Calculated properties

- Au4Zn2Al in I4/mmm, biaxially strained by +2.4% in the (001) plane: PBEsol (remark: doubtful) ΔE vs. the undeformed cell 2.562 meV atom⁻¹
- HfSe3 in Cmcm, (010) in-plane biaxial strain of +1%, no out-of-plane cell relaxation: r2SCAN+D3(BJ) ΔE vs. the undeformed cell 2.013 meV atom⁻¹, avg. in-plane stress (+ = tension) 1.371 GPa
- cubic BaSi2, biaxially strained by +0.75% in the (001) plane: PBEsol ΔE vs. the undeformed cell 0.745 meV atom⁻¹, avg. in-plane stress (+ = tension) 0.681 GPa
- Pb2Sn3HgTe6 in C2/m, -1.6% uniaxial strain along [010]: PBEsol (remark: doubtful) ΔE vs. the undeformed cell 1.351 meV atom⁻¹